Ca3 Pt7 Si4 (space group #12) by DFT (r2SCAN) => density of states at the Fermi energy 0.35 per eV per atom
Ba1 Mg2 Pd1 Zn1 (space group #123) by DFT (r2SCAN) => density of states at the Fermi energy 0.52 per eV per atom